Zr2SnPtSe4Te4 (Cm) | SevenNet-l3i5 (machine-learned potential) (remark: doubtful: it includes the strain energy of another functional's geometry) | energy of mixing ΔE$_{mix}$ (reference states: ZrPtSe$_2$Te$_2$ and ZrSnSe$_2$Te$_2$, both in space group Pm) 19.77 meV atom⁻¹